compound	symmetry	case	method	remark	result
MoIrSi	Pnma	As substituting for Si, 1 in 8	r²SCAN+SOC	-	electronic DOS in a window of about ±0.4 eV centered on the Fermi energy 0.668 states/eV per atom
intermetallic CrPt₄Ni₃	C2/m, No. 12	-	GGA-PBEsol	doubtful: it relaxed to a cell whose proportions differ from the given one's by over 8%	electronic DOS in a window of about ±0.4 eV centered on the Fermi energy 1.397 states/eV per atom; spin polarisation near the Fermi level 4.60 %; maximum local spin moment 2.113 Bohr magnetons
intermetallic TiNi₂Al	P6₃/mmc, No. 194	Tl on the Al site, 1 out of 8	r²SCAN+SOC	-	electronic DOS in a window of about ±0.4 eV centered on the Fermi energy 0.637 states/eV per atom
vanadium telluride (V₉Te₈)	P1, No. 1	Mo on the vanadium site (site 1 of 9), 1 out of 18	GGA-PBEsol	-	electronic DOS in a window of about ±0.4 eV centered on the Fermi energy 0.713 states/eV per atom
yttrium nickel aluminum germanide (Y₃NiAl₃Ge₂)	P31m, No. 157	Si on the Ge site, 1 out of 6	GGA-PBEsol	-	electronic DOS in a window of about ±0.4 eV centered on the Fermi energy 0.443 states/eV per atom
La₅GeSe₄	I4/m, No. 87	neutral La vacancy (next to 2 Ge and 4 Se), supercell size: 30 atoms	GGA-PBEsol	-	electronic DOS in a window of about ±0.4 eV centered on the Fermi energy 0.437 states/eV per atom
Ti8CuNi2Pt	I4/mmm	-	GGA-PBEsol	-	electronic DOS in a window of about ±0.4 eV centered on the Fermi energy 0.824 states/eV per atom; G_VRH 63.34 GPa; polycrystalline Young's modulus (Hill) 167.3 GPa; highest Gamma-point phonon wavenumber of the calculated cell 324.2 cm⁻¹; energy relative to the composition-weighted average of Ti₄NiPt and Ti₄CuNi in their P4/mmm forms -5.884 meV per atom; Hill-averaged Poisson ratio 0.321
intermetallic TiAl₆	C2/m, No. 12	neutral Al vacancy (next to 12 Al), supercell size: 56 atoms	HISS	-	electronic DOS in a window of about ±0.4 eV centered on the Fermi energy 0.436 states/eV per atom
NbWMo2Se8	Imm2	neutral W-on-Se antisite (site 2 of 4), 24-atom cell	optB88-vdW	-	electronic DOS in a window of about ±0.4 eV centered on the Fermi energy 0.432 states/eV per atom
intermetallic Sr₂Ag₃ZnAl₄	C222, No. 21	Mg on the Ag site (4-fold site), 1 out of 9	GGA-PBEsol	-	electronic DOS in a window of about ±0.4 eV centered on the Fermi energy 0.470 states/eV per atom
manganese aluminum arsenide (Mn₈Al₇As)	I4/mmm, No. 139	dopants close together	HISS	-	electronic DOS in a window of about ±0.4 eV centered on the Fermi energy 0.334 states/eV per atom; spin polarisation near the Fermi level -51.60 %; net spin magnetization integrated over the cell 58.96 Bohr magnetons; maximum local spin moment 4.013 Bohr magnetons
lead zirconium niobium oxide (Pb₂ZrNbO₆)	R3m, No. 160	In on the Pb site (site 1 of 2), 1 out of 8	HSE	-	electronic DOS in a window of about ±0.4 eV centered on the Fermi energy 0.256 states/eV per atom
ordered Ta₀.₅Nb₀.₅W₃	Cmmm, No. 65	neutral W vacancy (site 1 of 3), supercell size: 32 atoms	HSE	-	electronic DOS in a window of about ±0.4 eV centered on the Fermi energy 0.418 states/eV per atom
intermetallic LaY₂Fe₉	R-3m, No. 166	neutral Y vacancy, supercell size: 36 atoms	HSE	-	electronic DOS in a window of about ±0.4 eV centered on the Fermi energy 0.553 states/eV per atom; spin polarisation near the Fermi level -50.74 %; net spin magnetization integrated over the cell 62.92 Bohr magnetons; maximum local spin moment 2.893 Bohr magnetons
magnesium copper arsenide (MgCuAs)	P3m1, No. 156	neutral Cu vacancy (7-fold site), supercell size: 54 atoms	HSE12s	doubtful: the average over energy may be far from the value at the Fermi level itself, and can even change the other way	electronic DOS in a window of about ±0.4 eV centered on the Fermi energy 0.054 states/eV per atom
intermetallic CaPd₄Ga₆	P-6m2, No. 187	-	DFT-LDA	-	electronic DOS in a window of about ±0.4 eV centered on the Fermi energy 0.346 states/eV per atom
Mg8LaSb6	R-3	As substituting for Sb, 1 in 12	GGA-PBEsol	-	electronic DOS in a window of about ±0.4 eV centered on the Fermi energy 0.221 states/eV per atom
V2MoCr	Fm-3m	Hf substituting for Mo, 1 in 8	rev-vdW-DF2	-	electronic DOS in a window of about ±0.4 eV centered on the Fermi energy 1.052 states/eV per atom
Fe2IrRh3Pt3	Cm	-	DFT-LDA	not the ground state	electronic DOS in a window of about ±0.4 eV centered on the Fermi energy 1.276 states/eV per atom; spin polarisation near the Fermi level 3.72 %; maximum local spin moment 2.615 Bohr magnetons
intermetallic Mg₅Sc₆Al	Cmmm, No. 65	neutral interstitial H, supercell size: 36 atoms	r²SCAN+rVV10	-	electronic DOS in a window of about ±0.4 eV centered on the Fermi energy 0.837 states/eV per atom
iridium tungsten oxide (IrWO₅)	Pm, No. 6	-	GGA-PBEsol	doubtful: it relaxed to a cell whose proportions differ from the given one's by over 8%	electronic DOS in a window of about ±0.4 eV centered on the Fermi energy 0.272 states/eV per atom
intermetallic RuSn₂	I4/mcm, No. 140	-	WC	-	electronic DOS in a window of about ±0.4 eV centered on the Fermi energy 0.694 states/eV per atom
intermetallic Au₄AgCu₂	Pbam, No. 55	neutral Cu-on-Ag antisite, supercell size: 28 atoms	GGA-PBEsol	-	electronic DOS in a window of about ±0.4 eV centered on the Fermi energy 0.310 states/eV per atom
hafnium titanium nitride (HfTiN)	P3m1, No. 156	neutral Ti-on-Hf antisite, supercell size: 27 atoms	HSE	-	electronic DOS in a window of about ±0.4 eV centered on the Fermi energy 0.549 states/eV per atom
Ti5Co3	P63/mcm	neutral Co vacancy, 32-atom cell	r²SCAN	-	electronic DOS in a window of about ±0.4 eV centered on the Fermi energy 1.088 states/eV per atom
intermetallic Fe₆Co₂PdNi₃	P2/m, No. 10	neutral Ni-on-Fe antisite (next to 3 Co, 4 Fe, 3 Ni and 2 Pd), supercell size: 24 atoms	WC	-	electronic DOS in a window of about ±0.4 eV centered on the Fermi energy 0.893 states/eV per atom; spin polarisation near the Fermi level -47.67 %; net spin magnetization integrated over the cell 40.57 Bohr magnetons; maximum local spin moment 2.673 Bohr magnetons
intermetallic ScCu₅Sn₂	P4/mmm, No. 123	-	r²SCAN+SOC	-	electronic DOS in a window of about ±0.4 eV centered on the Fermi energy 0.314 states/eV per atom
cesium molybdenum bromide (Cs₂MoBr₆)	Fm-3m, No. 225	Se on the Br site, 1 out of 24	HSE	-	electronic DOS in a window of about ±0.4 eV centered on the Fermi energy 0.008 states/eV per atom; net spin magnetization integrated over the cell 7 Bohr magnetons; maximum local spin moment 1.646 Bohr magnetons
Ir5Rh3	Cmmm	-	GGA-PBEsol	-	electronic DOS in a window of about ±0.4 eV centered on the Fermi energy 1.070 states/eV per atom
Ni3Zn	Pm-3m	-	GGA-PBEsol	-	electronic DOS in a window of about ±0.4 eV centered on the Fermi energy 1.226 states/eV per atom; spin polarisation near the Fermi level -33.58 %; maximum local spin moment 0.406 Bohr magnetons
Mg14CuAl	P-6m2	neutral Mg vacancy (next to 2 Al and 10 Mg), 48-atom cell	MS0	-	electronic DOS in a window of about ±0.4 eV centered on the Fermi energy 0.328 states/eV per atom
intermetallic Ca₂La₃Sn₃	P6₃/mcm, No. 193	neutral La vacancy, supercell size: 32 atoms	GGA-PBEsol	-	electronic DOS in a window of about ±0.4 eV centered on the Fermi energy 0.589 states/eV per atom